Calculated properties

| Formula | Symmetry | System | Method | Remark | Result |
|---|---|---|---|---|---|
| PtSrAs(110) slab | I4<sub>1</sub>md | film thickness 13.6 Å | LDA | doubtful: it includes the strain energy of another functional's geometry | surface energy σ 0.95 J/m2 |
| Pb8SSe7 | Pmmm | neutral Pb vacancy (site 4 of 4), 32-atom cell | OFR2 | doubtful: the moment doesn't fit the electron count, so bands are partly filled on this k-mesh | total magnetization of the cell 0.664 Bohr magnetons; maximum spin magnetic moment on a single atom 0.055 Bohr magnetons |